Calculated properties

monoclinic In₃AlN₃As in #8
functional: DFT (PBEsol)
calculated band gap: 0.00 eV

hexagonal Hf₅Zn in #189
functional: r2SCAN+SOC
calculated band gap: 0.00 eV

rhombohedral Pb₂Sn₂SeTe₃ in #160
functional: HLE16
me*: 0.22 mₑ

cubic CoNi₃Si₈ in #221, -1.5% uniaxial strain parallel to [110]
functional: HSE06 hybrid DFT
calculated band gap: 0.00 eV